1. tetragonal BaTiN2 [P4/nmm], v(N)⁰ (4-fold site), 32-atom cell, from the pure elements: SevenNet-l3i5 (machine-learned potential) ΔE_f 2.8 eV
2. rhombohedral Pt3GaO8 [R-3m], Ga(i)⁰, 24-atom cell, from the pure elements: rVV10 ΔE_f -2.3 eV
3. PtCuAl4 [C2/m], neutral Al vacancy (next to 1 Cu and 3 Pt), 36-atom cell, from the pure elements: DFT-r2SCAN (remark: doubtful) ΔE_f 2.4 eV
4. trigonal NbVI6 [P-31m], I(i)⁰, 24-atom cell, from the pure elements: rVV10 (remark: doubtful) ΔE_f 2.4 eV
5. CaCuSn [P31m], neutral Ca vacancy, 27-atom cell, from the pure elements: DFT-HSE06 (remark: doubtful: it includes the strain energy of another functional's geometry) ΔE_f 2.3 eV
6. tetragonal NbMo3 [P4/mmm], v(Mo)⁰ (next to 8 Mo), 32-atom cell, Nb-rich: PET-OMat-S (machine-learned potential) ΔE_f 3.8 eV
7. tetragonal ordered Ga0.25Al0.75As [I-42m], v(As)⁰, 32-atom cell, from the pure elements: DFT-HSE06 (remark: doubtful: it includes the strain energy of another functional's geometry) ΔE_f 4.3 eV
8. trigonal ordered In0.25Al0.75P0.5Sb0.5 [P3m1], v(Al)⁰ (next to 4 Sb), 32-atom cell, from the pure elements: DFT (LDA) (remark: doubtful: it includes the strain energy of another functional's geometry) ΔE_f 2.4 eV
9. rhombohedral TaNb4VN6 [R3], Va(Ta)⁰, 48-atom cell, from the pure elements: DFT-HSE06 (remark: doubtful: it includes the strain energy of another functional's geometry) ΔE_f 3.3 eV
10. trigonal ordered Hf0.5Ti1.5C [P-3m1], Ti(Hf)⁰, 36-atom cell, from the pure elements: DFT-PBEsol ΔE_f 0.0 eV
11. tetragonal La2Pt4Al3Si [P-4m2], v(La)⁰, 30-atom cell, from the pure elements: DFT-r2SCAN ΔE_f 4.4 eV
12. orthorhombic Sr4PdZn3 [Pmm2], v(Zn)⁰ (site 3 of 3), 32-atom cell, from the pure elements: DFT-r2SCAN ΔE_f 0.8 eV
13. cubic Ba3Nb4O12 [Im-3m], v(Nb)⁰, 38-atom cell, from the pure elements: SevenNet-l3i5 (machine-learned potential) ΔE_f 6.0 eV
14. rhombohedral RbTlC2O6 [R-3], Tl(i)⁰, 30-atom cell, from the pure elements: SevenNet-0 (machine-learned potential) ΔE_f 0.4 eV
15. tetragonal Cs2TcCl4I2 [I4/mmm], v(Tc)⁰, 36-atom cell, from the pure elements: DFT-r2SCAN ΔE_f 3.8 eV
16. SrRh6Sn3As [P-6m2], neutral Sn vacancy, 33-atom cell, from the pure elements: MACE-MPA-0 (machine-learned potential) ΔE_f 2.9 eV
17. monoclinic Sn7Si5 [Pm], v(Si)⁰ (site 4 of 5), 24-atom cell, Si-rich: DFT-HSE06 (remark: doubtful: it includes the strain energy of another functional's geometry) ΔE_f 2.3 eV
18. Ti2ZnAl [P4/mmm], neutral Ti vacancy, 32-atom cell, from the pure elements: TM (remark: doubtful: it includes the strain energy of another functional's geometry) ΔE_f 2.3 eV
19. Ca2Pt7CuP3 [I-4m2], neutral Pt vacancy (site 3 of 4), 26-atom cell, from the pure elements: DFT (LDA) (remark: doubtful: it includes the strain energy of another functional's geometry) ΔE_f 1.8 eV
20. trigonal TiSn3S6Te2 [P3m1], Te(i)⁰, 36-atom cell, from the pure elements: HSE06+D3(BJ) (remark: doubtful: it includes the strain energy of another functional's geometry) ΔE_f 1.6 eV
21. rhombohedral Ta3W3Mo [R3m], v(Ta)⁰ (next to 2 Ta and 6 W), 28-atom cell, from the pure elements: PET-OMAD-S (machine-learned potential) ΔE_f 3.6 eV
22. rhombohedral In2Al2BAs5 [R3m], v(In)⁰ (site 2 of 2), 40-atom cell, from the pure elements: AM05 (remark: doubtful: it includes the strain energy of another functional's geometry) ΔE_f 1.9 eV
23. tetragonal Ta3Ni2 [I4/mmm], v(Ta)⁰ (13-fold site), 25-atom cell, Ta-rich: MS1 (remark: doubtful: it includes the strain energy of another functional's geometry) ΔE_f 3.7 eV
24. monoclinic Hg3Zn3S4Se2 [Cm], Hg(Se)⁰ (next to 1 Hg and 3 Zn), 36-atom cell, from the pure elements: DFT-PBEsol ΔE_f 3.0 eV